Calculated properties

Within HSE06 hybrid DFT, Chevrel-phase Mo$_6$SrS$_8$ is found to have an electron effective mass along the lightest direction of 0.82 m_e, a largest eigenvalue of the electron effective-mass tensor of 1.0 m_e, an electron density-of-states effective mass of 2.5 m_e, a conduction-band effective DOS at 300 K of 9.8e+19 cm^-3, a hole eff. mass of 1.1 m_e and a smallest principal hole effective mass of 0.99 m_e.

Within HSE06 + spin-orbit coupling, SnZnCu$_2$Te$_2$Se$_2$ in C2 is found to have an electron effective mass along the lightest direction of 0.11 m_e, a largest eigenvalue of the electron effective-mass tensor of 0.14 m_e, an electron density-of-states effective mass of 0.10 m_e, a conduction-band effective DOS at 300 K of 8.5e+17 cm^-3, a hole eff. mass of 0.49 m_e and a smallest principal hole effective mass of 0.33 m_e.

Within HSE06 + spin-orbit coupling, In$_2$CuAsSe$_2$ in I$\bar{4}$m2 is found to have an electron effective mass along the lightest direction of 0.059 m_e, a largest eigenvalue of the electron effective-mass tensor of 0.066 m_e, an electron density-of-states effective mass of 0.056 m_e, a conduction-band effective DOS at 300 K of 3.3e+17 cm^-3, a hole eff. mass of 0.68 m_e and a smallest principal hole effective mass of 0.66 m_e.

Within HSE06 hybrid DFT, TiBi$_3$O$_7$ in C222$_1$ is found to have an electron effective mass along the lightest direction of 0.22 m_e, a largest eigenvalue of the electron effective-mass tensor of 2.3 m_e, an electron density-of-states effective mass of 0.73 m_e, a conduction-band effective DOS at 300 K of 1.6e+19 cm^-3, a hole eff. mass of 0.58 m_e and a smallest principal hole effective mass of 0.30 m_e.

CdHg$_2$Se$_2$S in Cmc2$_1$ was studied in HSE06 + spin-orbit coupling, where its electron effective mass along the lightest direction equals 0.065 m_e, its largest eigenvalue of the electron effective-mass tensor equals 0.067 m_e, its electron density-of-states effective mass equals 0.060 m_e, its conduction-band effective DOS at 300 K equals 3.7e+17 cm^-3, its hole eff. mass equals 0.94 m_e and its smallest principal hole effective mass equals 0.80 m_e.

IrCa$_4$O$_6$ in R$\bar{3}$c was studied in HSE06 hybrid DFT, where its electron effective mass along the lightest direction equals 3.1 m_e, its largest eigenvalue of the electron effective-mass tensor equals 4.4 m_e, its electron density-of-states effective mass equals 3.5 m_e, its conduction-band effective DOS at 300 K equals 1.6e+20 cm^-3, its hole eff. mass equals 2.4 m_e and its smallest principal hole effective mass equals 2.1 m_e.

BiSbTe$_3$ in R3m was studied in HSE06 + spin-orbit coupling, where its electron effective mass along the lightest direction equals 0.10 m_e, its largest eigenvalue of the electron effective-mass tensor equals 0.95 m_e, its electron density-of-states effective mass equals 0.34 m_e, its conduction-band effective DOS at 300 K equals 5e+18 cm^-3, its hole eff. mass equals 0.13 m_e and its smallest principal hole effective mass equals 0.10 m_e. In the lab, BiSbTe3 (R-3m) shows a hole mass of 0.14 m_e (single crystal, cyclotron mass, p-type metallic sample, Shubnikov-de Haas oscillations).

WNb$_9$O$_{25}$ in C2 was studied in HSE06 hybrid DFT, where its electron effective mass along the lightest direction equals 0.44 m_e, its largest eigenvalue of the electron effective-mass tensor equals 1.4 m_e, its electron density-of-states effective mass equals 0.59 m_e, its conduction-band effective DOS at 300 K equals 1.1e+19 cm^-3, its hole eff. mass equals 13 m_e and its smallest principal hole effective mass equals 6.1 m_e.

Mo$_2$CrS$_4$ in C2/c was studied in HSE06 hybrid DFT, where its electron effective mass along the lightest direction equals 1.8 m_e, its largest eigenvalue of the electron effective-mass tensor equals 4.0 m_e, its electron density-of-states effective mass equals 2.3 m_e, its conduction-band effective DOS at 300 K equals 8.7e+19 cm^-3, its hole eff. mass equals 3.9 m_e and its smallest principal hole effective mass equals 3.1 m_e.